Computed values

At the DFT-LDA level, orthorhombic SnGeO$_4$ [Cmmm] (under uniaxial strain of +2% in the [001] direction) shows a ΔE vs. the undeformed cell of 4.220 meV/atom and a uniaxial stress σ (positive in tension) of 6.502 GPa.